First-principles data

| Crystal | Space group | Functional | Result |
|---|---|---|---|
| monoclinic Cs2PbCu2Cl6 (cesium lead copper chloride) | No. 12 | r2SCAN+rVV10 | hole mass (along [10−1]) 3.5 m_e; hole mass (along b) 4.7 m_e; hole mass (at 22° from the normal to the ab plane) 10 m_e |
| Ti6O | Cmmm | DFT-r2SCAN | colour CIELAB (L*) 81; colour CIELAB (a*) -1; colour CIELAB (b*) 2; colour CIELAB (C*) 3 |
| monoclinic C7H3N4I | No. 4 | r2SCAN+rVV10 | field gradient Vzz (I) 129 ×10²¹ V/m²; field gradient's asymmetry (I) 0.14; quadrupole coupling size (I) 2139 MHz; highest NQR line (I) 639 MHz |
| tetragonal Li2PaUN4 (lithium protactinium uranium nitride) | No. 119 | DFT-r2SCAN | magnetic moment 0.12 μB per atom |
| tetragonal intermetallic MgIr5Ga4 | No. 123 | DFT-r2SCAN | bulk modulus 222 GPa |
| monoclinic Sr2CaBiO6 (strontium calcium bismuth oxide) | No. 14 | DFT-r2SCAN | log moment slope with log volume 0.17; hydrostatic bulk modulus 102 GPa |
| rhombohedral Ca3Y3AgS8 (calcium yttrium silver sulfide) | No. 166 | DFT-r2SCAN | mean Bader basin volume (Ag) 18.9 Å³; mean Bader basin volume (Ca) 13.4 Å³; mean Bader basin volume (Y) 14.4 Å³; mean Bader basin volume (S) 30.9 Å³ |
| rhombohedral Ca3Y5S8 (calcium yttrium sulfide) | No. 166 | DFT-r2SCAN | volume 21.6 Å³ per atom |